First-principles data

trigonal Zr3Os2Pt [P-3m1] / r²SCAN / volume 17.9 Å^3/atom